DFT results

gas-phase TS for protolytic formation of Si(NH2)4 from Si(NH2)3(OCH3) and NH3 with release of CH3OH, on the singlet potential energy surface by ωB97X-D3(BJ) => distance between the Si and O atoms of the bond being broken 2.13 Å, breaking-bond Si-O MBO 0.47, distance between the H and N atoms of the bond being broken 1.21 Å, breaking-bond H-N MBO 0.57, distance between the Si and N atoms of the bond being made 1.87 Å, Mayer bond order of the forming Si-N bond 0.83
first transition state in the aqueous cleavage of the Si-O bond of SiF3-OGa(OH)2(H2O) (a cluster model of a silicate of Ga) by H3PO4, 3 further explicit waters, etchant at 1 mol/L, associative path; at this point: Si-O forms by B3LYP-D4/C-PCM => internuclear distance of the scissile Si–O bond to the leaving group 1.585 Å, imaginary-mode frequency νi (magnitude) 152 1/cm, internuclear distance of the nascent Si–O bond 2.257 Å, angle θ between the incipient bond and the bond to the leaving group (LG) 88 deg
the first transition state in the aqueous cleavage of the Si-O bond of SiF3-OSi(OH)3 (a cluster model of SiO2) by HF2⁻, 2 further explicit waters, etchant at 1 mol/L, associative path; at this point: Si-F forms by B3LYP-D4/C-PCM (remark: the vibrations don't confirm a saddle) => internuclear distance of the scissile Si–O bond to the leaving group 1.580 Å, imaginary-mode frequency νi (magnitude) 25 1/cm, internuclear distance of the nascent Si–F bond 2.620 Å, angle θ between the incipient bond and the bond to the leaving group (LG) 80 deg
third transition state in the aqueous cleavage of the Si-O bond of Si-OH at a corner of the cage Si4O6, whose other corners bear H (a cluster model of SiO2) by water, 3 further explicit waters, in pure water, associative path; at this point: H transfer by B3LYP-D4/C-PCM => internuclear distance of the scissile Si–O bond to the leaving group 1.797 Å, imaginary-mode frequency νi (magnitude) 437 1/cm
intermediate in the aqueous cleavage of the Si-O bond of Si-OH at a corner of the cube Si8O12, whose other corners bear H (a cluster model of SiO2) by F⁻, 3 further explicit waters, etchant at 1 mol/L, associative path; at this point: adduct by B3LYP-D4/C-PCM => internuclear distance of the scissile Si–O bond to the leaving group 1.685 Å, silicon–fluorine distance in the new bond 1.754 Å, angle subtended at the central atom by the added group and the leaving group 88 deg
the third intermediate in the aqueous cleavage of the Si-O bond of Si(NH2)3-OSiH3 (a cluster model of silicon oxynitride) by H2F3⁻, 3 further explicit waters, etchant at 1 mol/L, associative path; at this point: adduct by B3LYP-D4/C-PCM => internuclear distance of the scissile Si–O bond to the leaving group 1.769 Å, silicon–fluorine distance in the new bond 1.750 Å, angle subtended at the central atom by the added group and the leaving group 89 deg
first intermediate in the aqueous cleavage of the Si-O bond of SiF3-OSiH3 (a cluster model of SiO2) by acid hydrolysis with H3O⁺, 6 further explicit waters, etchant at 1 mol/L, associative path; at this point: adduct by B3LYP-D4/C-PCM => internuclear distance of the scissile Si–O bond to the leaving group 1.656 Å
second transition state in the aqueous cleavage of the Si-O bond of SiF-O at a corner of the cube Si8O12, whose other corners bear H (a cluster model of SiO2) by acid hydrolysis with H3O⁺, 3 further explicit waters, etchant at 1 mol/L, associative path; at this point: Si-O breaks and 2 H transfers by B3LYP-D4/C-PCM => internuclear distance of the scissile Si–O bond to the leaving group 2.008 Å, imaginary-mode frequency νi (magnitude) 529 1/cm
the second transition state in the aqueous cleavage of the Si-O bond of Si(OSiH3)F2-OSiH3 (a cluster model of SiO2) by water, 1 further explicit water, in pure water, associative path; at this point: 2 H transfers by B3LYP-D4/C-PCM => internuclear distance of the scissile Si–O bond to the leaving group 1.740 Å, imaginary-mode frequency νi (magnitude) 173 1/cm
the second intermediate in the aqueous cleavage of the Si-O bond of Si(CH3)F2-OSiH3 (a cluster model of a low-k organosilicate) by HF, 3 further explicit waters, etchant at 1 mol/L, associative path; at this point: adduct by B3LYP-D4/C-PCM => internuclear distance of the scissile Si–O bond to the leaving group 1.976 Å
third transition state in the aqueous cleavage of the Si-O bond of Si(NH2)2(OH)-OSiH3 (a cluster model of silicon oxynitride) by HO2⁻ (keeping its O-O bond), 3 further explicit waters, etchant at 1 mol/L, associative path; at this point: Si-O forms by B3LYP-D4/C-PCM => internuclear distance of the scissile Si–O bond to the leaving group 1.707 Å, imaginary-mode frequency νi (magnitude) 126 1/cm, internuclear distance of the nascent Si–O bond 2.559 Å, angle θ between the incipient bond and the bond to the leaving group (LG) 171 deg
first transition state in the aqueous cleavage of the Si-O bond of Si(OH)F2-OH by HF2⁻ with NH4⁺, 3 further explicit waters, etchant at 1 mol/L, its parts already together, associative path; at this point: Si-F forms and H transfer by B3LYP-D4/C-PCM => internuclear distance of the scissile Si–O bond to the leaving group 1.620 Å, imaginary-mode frequency νi (magnitude) 153 1/cm, internuclear distance of the nascent Si–F bond 2.253 Å, angle θ between the incipient bond and the bond to the leaving group (LG) 85 deg
transition state of the first step in aqueous-phase Si-O cleavage of the SiO2 model compound Si(OSiH3)(OH)2-OSiH3 by F⁻, 2 further explicit waters, etchant at 1 mol/L, associative path; at this point: Si-F forms by B3LYP-D4/C-PCM => internuclear distance of the scissile Si–O bond to the leaving group 1.653 Å, imaginary-mode frequency νi (magnitude) 133 1/cm, internuclear distance of the nascent Si–F bond 2.124 Å, angle θ between the incipient bond and the bond to the leaving group (LG) 83 deg
the second transition state in the aqueous cleavage of the Si-O bond of Si(OH)2F-OSi(OH)3 (a cluster model of SiO2) by HF, no further explicit waters, etchant at 1 mol/L, associative path; at this point: Si-O breaks and H transfer by B3LYP-D4/C-PCM => internuclear distance of the scissile Si–O bond to the leaving group 1.908 Å, imaginary-mode frequency νi (magnitude) 1342 1/cm
gas-phase TS for protolytic formation of Si(OCH2CH3)(OCH3)3 from Si(OCH3)4 and CH3CH2OH with release of CH3OH, on the singlet potential energy surface by ωB97X-D3(BJ) => distance between the Si and O atoms of the bond being broken 1.87 Å, breaking-bond Si-O MBO 0.75, distance between the H and O atoms of the bond being broken 1.13 Å, breaking-bond H-O MBO 0.56, distance between the Si and O atoms of the bond being made 1.84 Å, Mayer bond order of the forming Si-O bond 0.72
third intermediate in the aqueous cleavage of the Si-O bond of SiF3-OAl(OH)2(H2O) (a cluster model of a silicate of Al) by F⁻, 3 further explicit waters, etchant at 1 mol/L, associative path; at this point: adduct by B3LYP-D4/C-PCM => internuclear distance of the scissile Si–O bond to the leaving group 1.859 Å
second transition state of Si-O bond breaking during aqueous etching of SiO2 with HF (modeled by the SiF3-OSiH3 cluster), 4 further explicit waters, etchant at 1 mol/L, associative path; at this point: Si-O forms by B3LYP-D4/C-PCM => internuclear distance of the scissile Si–O bond to the leaving group 1.700 Å, imaginary-mode frequency νi (magnitude) 63 1/cm, internuclear distance of the nascent Si–O bond 2.920 Å, angle θ between the incipient bond and the bond to the leaving group (LG) 75 deg
intermediate (INT) along the aqueous-phase pathway for Si–O bond breaking by F⁻ in the Si(OSiH3)(OH)2-OSiH3 cluster model of SiO2, 6 further explicit waters, etchant at 1 mol/L, associative path; at this point: adduct by B3LYP-D4/C-PCM => internuclear distance of the scissile Si–O bond to the leaving group 1.777 Å, silicon–fluorine distance in the new bond 1.726 Å, angle subtended at the central atom by the added group and the leaving group 178 deg
intermediate of the HF2⁻ anion cleaving the Si-O linkage of Si(CH3)2(OH)-OSi(OH)3, an OSG low-k cluster model, in water, 3 further explicit waters, etchant at 1 mol/L, associative path; at this point: adduct by B3LYP-D4/C-PCM => internuclear distance of the scissile Si–O bond to the leaving group 1.675 Å, silicon–fluorine distance in the new bond 1.805 Å, angle subtended at the central atom by the added group and the leaving group 91 deg
the first transition state in the aqueous cleavage of the Si-O bond of SiF3-OAl(OH)2(H2O) (a cluster model of a silicate of Al) by HF, 3 further explicit waters, etchant at 1 mol/L, associative path; at this point: Si-F forms by B3LYP-D4/C-PCM => internuclear distance of the scissile Si–O bond to the leaving group 1.569 Å, imaginary-mode frequency νi (magnitude) 174 1/cm, internuclear distance of the nascent Si–F bond 2.266 Å, angle θ between the incipient bond and the bond to the leaving group (LG) 86 deg
the second intermediate in the aqueous cleavage of the Si-O bond of SiF-O at a bridgehead of the cage Si(OSiH2O)3SiH (a cluster model of SiO2) by HF with H3O⁺, 3 further explicit waters, etchant at 1 mol/L, its parts already together, associative path; at this point: adduct by B3LYP-D4/C-PCM => internuclear distance of the scissile Si–O bond to the leaving group 2.006 Å
second intermediate in the aqueous cleavage of the Si-O bond of Si(OH)2-O in the ring Si(OH)2O(SiH2O)4 (a cluster model of SiO2) by HF with H3PO4, 3 further explicit waters, etchant at 1 mol/L, its parts already together, associative path; at this point: adduct by B3LYP-D4/C-PCM => internuclear distance of the scissile Si–O bond to the leaving group 1.895 Å, silicon–fluorine distance in the new bond 1.681 Å, angle subtended at the central atom by the added group and the leaving group 175 deg
intermediate in the aqueous cleavage of the Si-O bond of SiF-O at a corner of the cube Si8O12, whose other corners bear H (a cluster model of SiO2) by OH⁻, 3 further explicit waters, etchant at 1 mol/L, associative path; at this point: adduct by B3LYP-D4/C-PCM => internuclear distance of the scissile Si–O bond to the leaving group 1.728 Å
first transition state in the aqueous cleavage of the Si-O bond of Si(OH)2F-OH by H2PO4⁻, 3 further explicit waters, etchant at 1 mol/L, associative path; at this point: Si-O forms by B3LYP-D4/C-PCM => internuclear distance of the scissile Si–O bond to the leaving group 1.660 Å, imaginary-mode frequency νi (magnitude) 134 1/cm, internuclear distance of the nascent Si–O bond 2.321 Å, angle θ between the incipient bond and the bond to the leaving group (LG) 81 deg